We ran rev-vdW-DF2 on the surface step TiI_ads → Ti_ads + I_ads on Al₃Ti(110) (Al-terminated) with 10.7 C per nm² preadsorbed (1.4 nm² surface supercell) (remark: this method missed its lab check on clean surfaces' barriers; the layer has a lower arrangement that the search missed; the surface itself rearranges; may include a further rebuilding of the surface) and found that its ΔΔE_TS (covered − clean, each vs. gas phase) is -2.84 eV.

When the first intermediate in the aqueous cleavage of the Si-N bond of Si(NHSiH3)3-NH2 (a cluster model of silicon nitride) by NH3 (3 further explicit waters, etchant at 1 mol/L, associative path; at this point: adduct) is calculated with B3LYP-D4/C-PCM, the Si–N_LG distance (LG: leaving group) is 1.784 angstrom, the silicon–oxygen distance in the new bond is 1.880 angstrom and the entering group–reaction centre–leaving group bond angle is 89 °.

We ran transition-state theory on RPBE//r²SCAN+rVV10 on the reaction SiH3* → SiH2* + H* (decomposition of an adsorbed fragment; the group's H moves to a surface Ga atom that is three or more bonds from its site, and its Si atom bonds to a surface N atom that is two bonds from its site) at two bonded surface atoms (Ga-H and N-SiH3) on otherwise uncovered (101̄0) surface of GaN (surface cell area 1.32 nm²) (remark: r2SCAN+rVV10 missed its lab check on barriers) and found that its decadic logarithm of the kinetic constant for passing over the barrier, k in s⁻¹, at 700 °C is 6.6, its decadic logarithm of the kinetic constant for passing over the barrier, k in s⁻¹, at 900 °C is 7.6 and its decadic logarithm of the kinetic constant for passing over the barrier, k in s⁻¹, at 1100 °C is 8.3.

When an O atom (bonded to 2 Si at 1.61 to 1.63 Å with an angle of 142°; 3.0 Å from the defect's centre; 1.3 Å into the amorphous SiO2 from the interface) at a Si dangling bond (backed by three O) (charge 0; spin moment 1 μB; 1.2 Å into the amorphous SiO2 from the interface) in a stack of SiO2 on Si(111) (model 2) is calculated with PBEsol ΔSCF on HSE06 geometries (remark: atoms' shifts narrowly missed their lab check; one small model of the interface; the mean of any spin-split line), the O 1s chemical shift from the average binding energy in the bulk-like region of the amorphous SiO₂ in the absence of the defect is -0.74 eV.

When Mg-for-S substitution in a freestanding 2H-phase MoS₂ monolayer is calculated with r²SCAN+rVV10+SOC (remark: such values missed their lab check), the (−/0) thermodynamic transition level above the valence band edge is 1.63 eV, the (−/0) thermodynamic transition level below the conduction band edge is 0.10 eV and the vacuum-aligned ε(0/-1) is -4.49 eV.

When Mg on Hf's site next to Sc on Hf's site in HfO2 (Pca21) (charge 0, spin 1/2, about C1 symmetry, nucleus: Sc with 6 O at 2.02 to 2.26 Å, part of the defect, 4.17 Å from the atom with the most spin) is calculated with HSE06 (remark: a lower, rearranged state exists; the electron may be partly the host's own), the N↑ − N↓ in the atom's Voronoi cell is 0.000 electrons.

We ran optB86b-vdW on a bilayer of MoSiGeN4 (N-Si-N-Mo-N-Ge-N from the bottom) sliding from AbBcBbA BcCaCcB to AbBcBbA CaAbAaC stacking (stacking notation starts at the bottom, capitals mark anions) (remark: not checked against measurements) and found that its fixed lattice constant (a = a_monolayer) is 2.953 angstrom, its change in the electrostatic potential rise from the vacuum below to the vacuum above is -247.9 mV, its 2D ferroelectric polarization (half the magnitude of the out-of-plane dipole change per area on switching) is 1.097 pC/m and its peak interlayer shear stress (out of AbBcBbA CaAbAaC stacking) is 595 MPa.

When one impact of a neutral 25 eV He atom on Si₃N₄ (amorphous, rearranged, with NH₂ and NH) (normal incidence, aimed 0.1 Å from the highest Si atom, on a line passing 0.60 Å from H 0.7 Å above the top and 0.66 Å from N at the top, slab at 0 K, depth measured below the host's highest atom, negative above it) is calculated with r²SCAN molecular dynamics (remark: one trajectory, not a mean; a learned potential made the glass), the increase in potential energy at t = 95.1 fs is 5.91 eV and the increase in potential energy at t = 256.8 fs is 4.09 eV.

When the etch step (*Ge)Si(OH)3 + H(g) → *Ge• + SiH(OH)3(g) (H• breaking the last Si-Ge back bond, from the Si side) on Ge(111), with one H on each top Ge atom (1.25 nm² cell) is calculated with rev-vdW-DF2//r²SCAN+rVV10 (remark: r2SCAN+rVV10 missed its lab check on barriers; no saddle was found; semilocal DFT tends to lower or remove radicals' barriers), the overall activation energy with desorption included, taken as the largest climb from any state to a later one is 0.24 eV.

When an O atom (bonded to 1 In, 1 Ga and 1 Zn; 3.09 Å from the defect) at interstitial H (charge -1; as H on metal; nearest metals Zn at 1.6 Å, Ga at 1.8 Å, Zn at 2.9 Å, Ga at 3.0 Å and Ga at 3.3 Å) in amorphous In-Ga-Zn-O (In:Ga:Zn = 1:1:2) is calculated with r2SCAN (remark: such values missed their lab check; a learned potential made the glass; usually not the lowest form at this charge; includes a lasting rearrangement of the glass), the ¹⁷O quadrupolar coupling constant C_Q is 4.49 MHz and the asymmetry parameter of the nuclear quadrupole interaction is 0.45.

When gaseous AlMe(SMe) (name: (methanethiolato)(methyl)aluminium) is calculated with G0W0@ωB97X-D3(BJ)//ωB97X-D3(BJ) (remark: not checked against measurements), the binding energy of occupied level 7 counted down from the HOMO, degenerate levels counted once is 13.1 eV, the binding energy of occupied level 8 counted down from the HOMO, degenerate levels counted once is 13.4 eV, the binding energy of occupied level 9 counted down from the HOMO, degenerate levels counted once is 14.1 eV, the binding energy of occupied level 10 counted down from the HOMO, degenerate levels counted once is 15.0 eV, the binding energy of occupied level 11 counted down from the HOMO, degenerate levels counted once is 15.1 eV and the binding energy of occupied level 12 counted down from the HOMO, degenerate levels counted once is 20.1 eV.

We ran r²SCAN+rVV10 on r²SCAN geometries on (0001) cleavage through a layer of substitutional In on Ru sites in ruthenium (P6₃/mmc) (1 In per 4 primitive in-plane unit cells (planar density 3.95 × 10¹⁴ cm⁻²), electrically neutral cell, fracture plane between layers initially 2.13 Å apart) (remark: the same calculation in r2SCAN missed its lab check; r2SCAN probably overstates the clean faces' magnetism) and found that its change in relaxed cleavage energy per indium atom (energy of segregation from the crystal to the cleaved surface, negative means embrittlement) is -2.39 eV and its relaxed (W_sep − W_sep,pure)/W_sep,pure is -23.2 %.